Computed values

(100) Na4LiI5 surface (space group Immm), 8.9 Å slab by DFT (r2SCAN) → E_vac − E_VBM 5.96 eV
(110) K2MnH6 surface (space group Fm-3m), 11.4 Å slab by DFT (r2SCAN) → E_vac − E_VBM 6.00 eV
RuAsSe (space group P21), (100) surface, 11.2 Å film by mTASK → E_vac − E_VBM 4.89 eV
NaMgCuF6 (space group P312), (11-20) surface, 7.7 Å film by DFT (r2SCAN) (remark: doubtful: the run may have ended in a false, metastable or unconverged electronic or spin state) → E_vac − E_VBM 8.69 eV
(100) Ba2ThS6 surface (space group P42/nmc), 8.2 Å slab by DFT (r2SCAN) → E_vac − E_VBM 4.37 eV
(11-20) CaGeSeO6 surface (space group P312), 4.9 Å slab by DFT-PBEsol → E_vac − E_VBM 6.57 eV
WMoSSe3, sheet by DFT-PBEsol (remark: doubtful) → E_vac − E_VBM 5.54 eV
(110) Cd2OTe surface (space group I-42d), 6.1 Å slab by DFT (LDA) → E_vac − E_VBM 5.44 eV
(100) yttrium orthotantalate surface (space group Pmn21), 8.9 Å slab by DFT (r2SCAN) → E_vac − E_VBM 5.35 eV
MgSn4ZnO6 (space group Cm), 2D sheet, 2 monolayers by DFT (r2SCAN) (remark: doubtful) → E_vac − E_VBM 4.96 eV
AgCoCl3, neutral Cl vacancy (site 1 of 3) in a sheet, 20-atom cell by DFT-PBEsol (remark: not the ground state) → E_vac − E_VBM 5.76 eV
molybdenum(VI) nitride trichloride (space group P-1), 2D sheet, 1-layer slab by N12 → E_vac − E_VBM 7.64 eV